PET-OMAD-S (machine-learned potential) gives Ag2GaBSe3S in P1 a bulk modulus B0 of 62 GPa.

WC+SOC predicts that rhombohedral Sr₂IrGa in R3m has an electronic density of states near the Fermi level (within about 0.2 eV) of 0.690 states/eV per atom.

SCAN predicts that In3Ga4P6As in R3m (remark: doubtful: it includes the strain energy of another functional's geometry) has a formation energy from the elements of -0.36 eV per atom.

SevenNet-0 (machine-learned potential) gives monoclinic TaNbV₃ in Cm (at 12 GPa) a lowest optical phonon frequency at Γ (imaginary shown as negative) of 94.13 cm^-1.

r²SCAN gives orthorhombic LaYGaSi in Amm2 an electron-phonon coupling strength λ of 0.464 and an electronic MFP λe (T = 300 K) of 3.097 nm.

DD-PBE0 predicts that rhombohedral LaFBrI in R3m has a computed band-gap energy of 4.93 eV.

EAM (force field) predicts that trigonal Ti₂AgAl₃ in P3m1 has a VRH shear modulus G of 23.51 GPa, an E_VRH of 64.35 GPa, a stiffness matrix element C11 of 123.5 GPa, a stiffness matrix element C12 of 68.02 GPa, a stiffness matrix element C13 of 56.51 GPa and a stiffness matrix element C33 of 124.1 GPa.

MS0 gives orthorhombic Mo₂RuAl in Immm a computed band-gap energy of 0.00 eV.

r²SCAN+rVV10 gives YAgNiGe2 in I-4m2 (remark: doubtful: it includes the strain energy of another functional's geometry) a formation energy from the elements of -0.50 eV per atom.

PBEsol predicts that tetragonal Zr₈FeNiCo₂ in P422 has a computed band-gap energy of 0.00 eV.

r²SCAN predicts that Ti3Ta2NbFe3Ru3 in Cmm2 has a lowest optical phonon frequency at Γ (imaginary shown as negative) of 114.3 cm^-1.

PBEsol predicts that SiCO4 in C2221 has a low-frequency dielectric constant of 5.2.